Formula  Space group  Method  Position of the strongest Raman peak [1/cm]  % of total integrated Raman intensity in the dominant peak  Raman efficiency (strongest line) [×10⁻⁹ per cm per sr]  Total Raman efficiency S$_{tot}$ [×10⁻⁹ per cm per sr]  ⟨ε$_{∞}$⟩
Hf2TiPd4Sb4  I-42m  r2SCAN  231  13  1300  10000  18.06
LaScGe$_{2}$O$_{7}$  C2, monoclinic  r2SCAN  825  15  56  370  3.57